DFT results

compound; space group; case; method; remark; result
Ru; P63/mmc; randomly placed interstitial O atoms, 3.1 per 100 lattice sites; r²SCAN on PBEsol geometries; -; density of states at the Fermi level 0.78 states/(eV atom)
α-titanium aluminum carbide 312; -; J ⟂ [1̄21̄0] within the (101̄1) surface plane, single crystal, Fuchs-Sondheimer-type diffuse surfaces with p = 0; r²SCAN + a Boltzmann size-effect model; "not checked against measurements; its bulk resistivity comes from a calculation that missed its lab check"; "ρ_film (5 nm, 295 K) 144 micro-ohm cm; ρ_film (10 nm, 295 K) 106 micro-ohm cm; ρ_film (20 nm, 295 K) 84.8 micro-ohm cm"
clean Si(001)-2×1, with one Sn atom in the nearest like top site that isn't bonded to the site; -; reaction PH3(g) → PH2* + H* (dissociative adsorption) at the two atoms of one dimer (bare Si and bare Si), 2.36 nm² cell; transition-state theory on r²SCAN+rVV10; this method missed its lab check on barriers; "log10 r (r in s⁻¹ per free site), from the gas phase at 1 Torr and 800 °C 4.6; log10 r (r in s⁻¹ per free site), from the gas phase at 1 Torr and 1000 °C 4.4"
gas-phase reaction Fe(OAc)3 → Fe(OAc)2 + OAc; -; -; PBE0-D3(BJ); not checked against measurements; "bond dissociation enthalpy at 298 K 267.9 kJ mol⁻¹; ΔS_rxn at 298 K and 1 bar 186 J/(mol K)"
amorphous indium gallium zinc oxide with an atomic ratio of In:Ga:Zn = 1:3:6; -; "Zn atom (bonded to 4 O; 3.42 Å from the defect) at interstitial H (charge -1; as a hydroxyl; nearest metals Zn at 2.4 Å, Ga at 2.4 Å, Zn at 2.6 Å, Ga at 2.9 Å and Zn at 3.2 Å)"; r2SCAN; "such values missed their lab check; a learned potential made the glass; it may ionize in a larger cell; metals trap two of the electrons, and in HSE06 such forms are almost never as stable as charge +1; the sign means little, as η is near 1"; "⁶⁷Zn quadrupole coupling C_Q (eQV_zz/h) -19.3 MHz; η (EFG) 0.91"
free-standing GeO₂(001) thin film (rutile, P42/mnm, 16 cation layers); -; no adsorbates; r²SCAN+rVV10; not checked against measurements; "eff. coordination no., cation layer 1 from the surface, avg. of both faces 4.0; eff. coordination no., cation layer 2 from the surface, avg. of both faces 5.8; eff. coordination no., cation layer 3 from the surface, avg. of both faces 5.9; eff. coordination no., cation layer 4 from the surface, avg. of both faces 6.0; eff. coordination no., cation layer 5 from the surface, avg. of both faces 6.0; eff. coordination no., cation layer 6 from the surface, avg. of both faces 6.0"
gaseous GeOCl2⁺; -; doublet, cation of: dichlorooxogermanium; ωB97X-D3(BJ); -; "harmonic vibrational frequency of mode 1 of 6 (ascending order) 141 cm⁻¹; harmonic vibrational frequency of mode 2 of 6 (ascending order) 170 cm⁻¹; harmonic vibrational frequency of mode 3 of 6 (ascending order) 173 cm⁻¹; harmonic vibrational frequency of mode 4 of 6 (ascending order) 479 cm⁻¹; harmonic vibrational frequency of mode 5 of 6 (ascending order) 578 cm⁻¹; harmonic vibrational frequency of mode 6 of 6 (ascending order) 797 cm⁻¹"
C in place of one Ru atom 4.2 Å below the Ru/Si-terminated CsCl-type RuSi(110) surface; -; C relaxes off the site; rev-vdW-DF2; this method missed its lab check on pure metals; substitution energy of C for Ru (C referenced to gas-phase CH₄ minus 2 H₂, Ru to solid Ru) 4.91 eV
B-substituted wurtzite GaN (20.8% cation-site substitution); -; zero stress, one Ga₃₈B₁₀N₄₈ special quasirandom structure (SQS); HSE06; not checked against measurements; "static k value perpendicular to the c-axis at fixed strain 9.55; ε∥(0) for E ∥ c at fixed strain 11.31"
N at the fcc Cu Σ27(115)[11̄0] symmetric tilt grain boundary; -; solute concentration at the boundary of 1 atom/1.00 nm²; r2SCAN; not checked against measurements; energy to move an interstitial solute from bulk Cu to the free surface, solute as found on cleavage (negative if bound) -0.84 eV
silica; -; lattice O atom given an initial recoil energy, α-quartz structure, PKA coordinated by 2 Si, 180-atom supercell, T = 0 K, recoil direction ~3° from [0001̄] and 45° from the direction to a bonded neighbor, impact parameter 1.2 Å to the Si atom 1.1 Å ahead, single trajectory at a PKA energy of 20.6 eV; r²SCAN molecular dynamics; -; "E_kin of the PKA at 2.9 fs 17.83 eV; E_kin of the PKA at 3.67 fs 16.52 eV; E_kin of the PKA at 6.14 fs 14.05 eV; E_kin of the PKA at 8.76 fs 12.93 eV; E_kin of the PKA at 12.53 fs 9.93 eV; E_kin of the PKA at 19.43 fs 5.73 eV"
boron nitride; F4̄3m; shear displacement of 1/2[110] across the (001) slip plane, cut between adjacent atomic planes with a spacing of 0.90 Å; PBEsol on r²SCAN geometries; not checked against measurements; γus (normal relaxation only) 13738 mJ/m²